First-principles data

SnAlW3Nb3 (R3, #146) by MS-PBEl → volume 16.8 Å³/atom